Calculated properties

Within r2SCAN with spin–orbit coupling, hole-type charge carriers in MgZn₄S₅ in P3m1 is found to have a Seebeck coefficient S at T = 900 K and doping concentration 1e+18 cm⁻³ of 702 uV/K, a Seebeck coefficient S at T = 900 K and doping concentration 1e+19 cm⁻³ of 505 uV/K, a Seebeck coefficient S at T = 900 K and doping concentration 1e+20 cm⁻³ of 311 uV/K and a Seebeck coefficient S at T = 900 K and doping concentration 1e+21 cm⁻³ of 145 uV/K. Within HSE06 with spin–orbit coupling, electrons in 21H-SiC in P3m1 is found to have a Seebeck coefficient S at T = 900 K and doping concentration 1e+18 cm⁻³ of -536 uV/K, a Seebeck coefficient S at T = 900 K and doping concentration 1e+19 cm⁻³ of -338 uV/K and a Seebeck coefficient S at T = 900 K and doping concentration 1e+20 cm⁻³ of -149 uV/K. Within DFT (r2SCAN), the Mössbauer signal from 193Ir nuclei in NiIr in Pmma is found to have an iridium quadrupole splitting Δ of -1.05 mm/s, a zz component of the Ir electric-field-gradient tensor in its principal axis system of -6.81 ×10²¹ V/m² and a (Vxx − Vyy)/Vzz at the Ir site of 0.12. MnCo₃ in I4/mmm was studied in r2SCAN with spin–orbit coupling, where its Mn orbital magnetic moment (spin quantization axis along c) equals 0.015 Bohr magnetons and its orbital magnetic moment of manganese with spins along the a axis equals 0.015 Bohr magnetons. garnet-type Ca₃Ga₂Ge₃O₁₂ (evaluated at temperature T = 600 K) was studied in DFT (r2SCAN), where its lattice contribution to the thermal conductivity equals 4.1 W m-1 K-1, its lattice thermal conductivity κl in the absence of isotopic disorder equals 4.1 W m-1 K-1, its lattice thermal conductivity at a crystallite size of 100 nm equals 3.2 W m-1 K-1, its lattice thermal diffusivity equals 1.2 mm²/s, its volumetric heat capacity at constant volume equals 3.30 MJ/(m³ K) and its heat-capacity-weighted relative anharmonic linewidth (% of phonon frequency) equals 3.1. Cs₂TlVF₆ in R3̄m was studied in r2SCAN with spin–orbit coupling, where its magnetocrystalline anisotropy constant equals -0.11 MJ/m³ and its E_MCA equals -0.14 meV per magnetic atom. Pd on Hf's site in amorphous HfO2 (mean over sites) was studied in hybrid DFT (HSE06) (remark: this method failed its lab check; a learned potential made the glass), where its defect U_eff, charge state -2 equals 1.55 eV and its defect U_eff, charge state -3 equals 0.33 eV. Within r2SCAN with spin–orbit coupling, FePd3Cu2 in Cmmm is found to have a magnetocrystalline anisotropy constant of 0.15 MJ/m³, an E_MCA of 0.076 meV per magnetic atom, a μ₀H_a of 0.65 T, a dimensionless magnetic hardness (κ) of 0.74 and a BH_max limit of 68 kJ/m³. CsHg₂S₂Cl in Pmmn was studied in r2SCAN+rVV10, where its magnitude of the Hg quadrupole coupling constant equals 661 MHz and its highest Hg NQR frequency equals 333 MHz. Within DFT (r2SCAN), Ba4Ag in Fdd2 is found to have a current spin polarisation P of -24 %. Within r2SCAN+rVV10, Rb₂HgBe₂Br₆ in P1̄ is found to have a magnitude of the Hg quadrupole coupling constant of 66.6 MHz and a highest Hg NQR frequency of 35.3 MHz. Within r2SCAN+rVV10, In₃AsP₂ in Cc is found to have a P a-axis RMS displacement at 298 K of 0.096 Å, a root-mean-square displacement of phosphorus atoms along b at 298 K of 0.096 Å and a square root of the c-axis mean-square displacement (MSD) of P at 298 K of 0.096 Å. Within DFT (r2SCAN), TiAuZn₆ in P4/mmm is found to have a magnitude of the Au quadrupole coupling constant of 63.8 MHz and a highest Au NQR frequency of 31.9 MHz. Within r2SCAN+rVV10, Cs₆I₂Br₃ in C2/m is found to have a Cs 5p PDOS per atom integrated over occupied states of 6.0, a Cs 5p-band center vs. VBM (occupied states) of -10.66 eV, an I 5p PDOS per atom integrated over occupied states of 5.8, an I 5p-band center vs. VBM (occupied states) of -4.12 eV, a Br 4p PDOS per atom integrated over occupied states of 5.8 and a Br 4p-band center vs. VBM (occupied states) of -4.64 eV. Ag₂PF₆ in C2/c was studied in DFT (r2SCAN), where its reflectance trough wavelength equals 440 nm and its reflectance at the local minimum of the reflection spectrum equals 7 %. SrLaMgNbO₆ in I4̄ was studied in GW (G₀W₀@r2SCAN), where its theoretical direct gap Eg^dir equals 5.61 eV, its theoretical band gap in the presence of spin-orbit coupling equals 5.58 eV and its theoretical direct band gap with SOC equals 5.62 eV. Ge vacancy in Y3CuGeS7 in P63 was studied in hybrid DFT (HSE06) (remark: further charges may be stable), where its transition level (+2/0) above Ev equals 1.05 eV and its transition level (+2/0) below Ec equals 1.81 eV. Within r2SCAN+rVV10 with HSE06 band edges, I41/amd ScVO4(101) on F-43m Li2AgSb(110) (remark: this method missed its lab check) is found to have a valence-band edge of ScVO₄ above that of Li₂AgSb of -4.31 eV and a conduction-band edge of ScVO₄ above that of Li₂AgSb of -0.84 eV. Within DFT (r2SCAN), Fe₅O₈ in C2/m is found to have a theoretical electronic band gap of 0.78 eV. Zr₃RhPt₂Al₃ in P6̄2m was studied in DFT (r2SCAN), where its zz component of the Pt electric-field-gradient tensor in its principal axis system equals 35.1 ×10²¹ V/m², its (Vxx − Vyy)/Vzz at the Pt site equals 0.00, its (Vxx − Vyy)/Vzz at the Al site equals 0.26, its magnitude of the Al quadrupole coupling constant equals 0.188 MHz and its highest Al NQR frequency equals 0.056 MHz. Within r2SCAN with spin–orbit coupling, huntite-type lanthanum iron borate is found to have a Fe orbital magnetic moment (spin quantization axis along c) of 0.014 Bohr magnetons and an orbital magnetic moment of iron with spins along the a axis of 0.015 Bohr magnetons. The Mössbauer signal from 193Ir nuclei in YRuIrP₂ in I4̄m2 was studied in DFT (r2SCAN), where its iridium quadrupole splitting Δ equals 0.17 mm/s, its zz component of the Ir electric-field-gradient tensor in its principal axis system equals 1.09 ×10²¹ V/m² and its (Vxx − Vyy)/Vzz at the Ir site equals 0.00. Within DFT (r2SCAN), Ce₆Ni₆P₁₇ in I4̄3m is found to have an average Bader volume of Ce of 20.4 Å^3, an average Bader volume of Ni of 13.3 Å^3 and an average Bader volume of P of 18.4 Å^3. Within DFT (r2SCAN), Mn2NiSn3 in Cmmm is found to have a universal anisotropy index A^U of 0.29.